[DFT (r2SCAN)] a-InGaZnO4 model prepared by cooling at 270 K/ps, Ga atom (bonded to 5 O; 2.41 Å from the defect) at interstitial H (charge -1; as a hydroxyl; nearest metals Zn at 2.4 Å, Ga at 2.4 Å, Ga at 2.8 Å, Ga at 3.4 Å and Ga at 3.6 Å) (remark: such values missed their lab check; a learned potential made the glass; metals trap two of the electrons, and in HSE06 such forms are almost never as stable as charge +1; includes a lasting rearrangement of the glass): quadrupole coupling C_Q of ⁷¹Ga = 19.6 MHz, field-gradient asymmetry η = 0.41